BaSc2As2 [I4/mmm], (101) surface, 8.3 Å film
functional: vdW-DF-cx
work function: 2.83 eV

(1 1 0)-oriented tetragonal AlLa$_5$Mg$_4$ surface [No. 123], 8.2 Å thick film
functional: r²SCAN+SOC
work function: 3.24 eV

Rh4Ni5, (100) film, about 8 Å thick ({110} on the underlying cubic axes)
functional: GGA-PBEsol
work function: 4.51 eV

Mo3S2Se4, As substituting for S (site 2 of 2) in a sheet, 25% As
functional: r²SCAN
remark: doubtful
work function: 5.52 eV

(1 0 0)-oriented tetragonal NiYP$_2$ surface [No. 119], 5.7 Å thick film
functional: r²SCAN+rVV10
work function: 3.94 eV

(0 0 1)-oriented tetragonal AlFeGe surface [No. 129], 16.4 Å thick film
functional: r²SCAN+rVV10
work function: 4.11 eV

(11-20)-oriented rhombohedral CrTiC surface [No. 160], 8.9 Å thick film
functional: WC
work function: 3.35 eV

(1 1 0)-oriented tetragonal ordered Mg$_{0.5}$Zn$_{0.5}$Sc surface [No. 99], 6.6 Å thick film
functional: HSE
work function: 3.15 eV